First-principles data

At the PBEsol level, Si: silicon with 1 B and 1 F added, and 3 Si removed, in charge state −1, structure 16afdf shows an energy difference ΔE with respect to the starting configuration of -0.71 eV.